Compound; Functional; E_graft [eV per site]; Ionisation potential Ip [eV]; Electron affinity χ [eV]
silicon (111) surface strained by +1% with fluorine on two-thirds of its sites and chlorine on the rest; VASP (PBE); -0.767; 6.22; 5.71